Formula & Space group & Case & Functional & Remark & Result \\
\hline
rutile TiO2 & P42/mnm & Al on Ti's site, net spin 2 μB at charge +1 and 1 μB at charge 0 & HSE06 & depends on the cell's size; the host also self-traps holes; such energies were too low in their lab check & vertical photoionization energy (hole release from charge +1) 1.75 eV \\
monoclinic hafnium oxide & P2_1/c, no. 14 & scandium-vacancy pair (ScHf–VO), on the O site with 4 Hf neighbours at a mean 2.20 Å, net spin 0 μB at charge -1 and 1 μB at charge -2 & HISS & the pair isn't bound at some charges; such values missed their lab check & vertical photoionization energy (electron release from charge -2) 1.07 eV \\
baddeleyite (zirconia) & - & selenium replacing oxygen (SeO), on the O site with 4 Zr neighbours at a mean 2.21 Å, net spin 1 μB at charge +5 and 0 μB at charge +4 & r2SCAN & it has rearranged away from the named sites; one charge is never the lowest (negative U); an unsure charge correction; one charge would lose its carrier to a band; the host also self-traps holes; such energies were too low in their lab check & vertical photoionization energy (hole release from charge +5) 0.46 eV \\